First-principles data

Formula; Symmetry; Method; Energy of mixing from Ag3O and Cu3O in the P-31m structure [meV/atom]
CuAg2O; C2/m; HSE12; 10.24